DFT results

Within DD-r2SCANH with spin-orbit coupling, Ag3SnP7 (P21/m) is found to have a computed electronic band gap of 1.02 eV. Within DFT-HSE06, Ge$_{3}$As$_{2}$P (C2/m, no. 12) is found to have a computed electronic band gap of 1.60 eV. Within DFT-r2SCAN, the (10$\bar{1}$) facet of magnesium cadmium sulfide (Mg$_{5}$CdS$_{6}$) (C2/m, no. 12) is found to have a VBM depth below vacuum of 5.50 eV. Within DFT-r2SCAN, copper gold sulfide (CuAuS) (Cmcm, no. 63) is found to have a formation energy from the elements of -0.15 eV atom⁻¹. Within DFT-PBEsol, the (101) surface of Ba11Cd8Bi14 (C2/m) (remark: perhaps lowered by a distortion) is found to have a specific surface energy of 0.47 J/m2. intermetallic Li$_{6}$Sr$_{2}$Mg (P$\bar{3}$m1, no. 164) was studied in DFT-r2SCAN, where its rms Fermi velocity equals 5.01 10⁵ m/s, its a-axis plasma frequency equals 3.52 eV, its b-axis plasma frequency equals 3.52 eV and its plasma frequency along the c axis equals 3.78 eV. lanthanum vanadium nitride (LaVN$_{3}$) (P1, no. 1) was studied in derived from AMSET without the carriers' screening of phonons (r2SCAN's bands fitted to HSE06's, with spin-orbit coupling), and from the phonons' Boltzmann equation (r2SCAN), where its peak n-type ZT at 900 K with the lattice thermal conductivity scaled from 300 K equals 0.253. Within DFT-r2SCAN, Ca2YRuO6 (Pc) is found to have a total magnetic moment per atom of 0.00 μB/atom. iron rhodium germanide (Fe$_{2}$Rh$_{5}$Ge) (Pbam, no. 55) was studied in DFT-r2SCAN, where its total magnetic moment per atom equals 1.25 μB/atom. copper mercury gallium sulfide (CuHg$_{2}$GaS$_{4}$) (I$\bar{4}$2m, no. 121) was studied in DFT-r2SCAN, where its volumetric mass density equals 6.24 g/cm^3, its energy relative to competing phases equals 33 meV/atom and its cohesive energy per atom equals 2.88 eV atom⁻¹. Within r2SCAN's bands fitted to HSE06's (with spin-orbit coupling), chalcopyrite zinc tin arsenide (temperature: 300, bands: hse06, carriers: electrons, doping: 19) is found to have a band gap used in the calculation (HSE06 with spin-orbit coupling) of 0.64 eV. The (331) facet of thallium arsenide (TlAs) (F$\bar{4}$3m, no. 216) was studied in DFT-r2SCAN, where its specific surface energy equals 0.37 J/m2. the intermetallic Sc$_{3}$Cu$_{2}$Ga (10$\bar{1}$3) surface (P$\bar{3}$m1, no. 164) was studied in DFT-r2SCAN, where its specific surface energy equals 1.51 J/m2. Within DFT-r2SCAN, manganese gallium nitride (Mn$_{7}$GaN$_{2}$) (P4/mmm, no. 123) is found to have a formation energy from the elements of -0.36 eV atom⁻¹. monoclinic GaAlO$_{3}$ was studied in DFT-HSE06, where its highest Γ-point phonon frequency without LO–TO splitting (HSE06) equals 810 cm^-1, its integrated molar absorption coefficient of the strongest IR line at the HSE06 level equals 674 km/mol per formula unit, its summed intensity of all IR-active modes per unit volume with the HSE06 hybrid functional equals 70.67 km/mol per Å³, its strongest IR line intensity normalized to the sum of all IR intensities, calculated with HSE06 equals 19 % and its HSE06 frequency of the most intense IR mode equals 656 cm^-1. Within DFT-HSE06, Eu$_{2}$SbI (R$\bar{3}$m, no. 166) is found to have a computed electronic band gap of 1.21 eV. Within DFT-r2SCAN, Cu$_{2}$Al$_{2}$TeS$_{3}$ (C2, no. 5) is found to have a K$_{0}$ of 77 GPa. Within r2SCAN+rVV10, the (0001) surface of hexagonal Bi2Ge2Te5 (P-3m1) is found to have a VBM depth below vacuum of 5.20 eV. Within an optimally tuned hybrid (PBE-based), lutetium indium oxide (LuInO$_{3}$) (R$\bar{3}$, no. 148) is found to have a tuned short-range Hartree–Fock exchange fraction of 25.4 % and a spread of the Wannier function used for tuning of 1.13 Å². Within DFT-r2SCAN, calcium metagermanate (Pbca, no. 61) is found to have a computed electronic band gap of 3.96 eV. ScHf (Pmma) (spin-orbit: if heavy) was studied in Eliashberg theory (on r2SCAN's linear response, with PBEsol's spin-orbit correction), where its T$_{c}$ (isotropic Migdal–Eliashberg) equals 1.0 K, its anisotropic Eliashberg T$_{c}$ (r2SCAN, with any spin-orbit correction) equals 1.1 K, its λ equals 0.49, its ω$_{log}$ (r2SCAN, with any SOC correction) equals 14.1 meV, its Sommerfeld coefficient γ (r2SCAN, SOC-corrected where applicable) equals 8.21 mJ/(mol K²) and its defect-free London length λ$_{L}$ calculated with r2SCAN, including the spin-orbit correction if any equals 86 nm. chromium oxide (Cr$_{8}$O$_{21}$) (P1, no. 1) was studied in r2SCAN+U, where its formation energy from the elements equals -1.69 eV atom⁻¹. Experimentally, Cr8O21 (P-1) has a formation enthalpy of -4743.6 kJ/mol (298 K). calcium palladium oxide (Ca$_{2}$PdO$_{4}$) (I4/mmm, no. 139) was studied in DFT-r2SCAN, where its cell volume per atom equals 12.7 Å³ per atom. strontium vanadium oxide (SrV$_{3}$O$_{7}$) (Pmmn, no. 59) was studied in r2SCAN+U (remark: the crystal is unstable), where its energy release (−ΔE) for reaction with water ice equals 0.98 eV per molecule. Within DFT-r2SCAN, Ba2YIrO6 (Fm-3m) is found to have an inverse absorption coefficient α⁻¹ at 30.4 nm from time-dependent density functional theory of 18.5 nm, an inverse absorption coefficient α⁻¹ at 58.4 nm from time-dependent density functional theory of 5.2 nm, a 30.4 nm reflectivity calculated with time-dependent DFT of 1.94 % and a 58.4 nm reflectivity calculated with time-dependent DFT of 14.7 %. Within r2SCAN+rVV10, Ge(SeO$_{4}$)$_{2}$ (C2/c, no. 15) is found to have a shear elastic modulus of 15 GPa and a Young's modulus E of 37 GPa. CdSbAs (R3m, no. 160) was studied in DFT-r2SCAN, where its spectral width of the hyperbolic region equals 0.00 eV, its C* equals 8, its CIELAB L* equals 86, its a* equals 1, its b* equals 8 and its plasma energy (minimum over polarisation directions) equals 5.98 eV. lithium iron silicate (Pmn2$_{1}$, no. 31) was studied in r2SCAN+U, with HSE06's ε∞, where its max. Gamma-point phonon frequency (incl. LO/TO splitting) equals 1005 cm^-1. ZnAl2GeN4 (Pmn21) was studied in DFT-HSE06, where its formation energy from the elements equals -0.89 eV atom⁻¹. Within DFT-HSE06, lead tin telluride (Pb$_{4}$SnTe$_{5}$) (R$\bar{3}$m, no. 166) is found to have a computed electronic band gap of 0.92 eV. As measured, Pb0.8Sn0.2Te (alloy, Fm-3m) has a band gap of 0.21 eV (300 K, p-type, electrolyte contact, near-surface region, capacitance-voltage extrapolation). intermetallic Y$_{2}$Al$_{3}$ (Fdd2, no. 43) was studied in DFT-r2SCAN, where its rms Fermi velocity equals 2.93 10⁵ m/s, its a-axis plasma frequency equals 3.06 eV, its b-axis plasma frequency equals 1.99 eV and its plasma frequency along the c axis equals 2.85 eV. Cu2ZnSiSe2S2 (Pc) (temperature: 300) was studied in DFT-r2SCAN, where its κ$_{L}$ along c at 300 K (r2SCAN-BTE) equals 4.52 W m-1 K-1.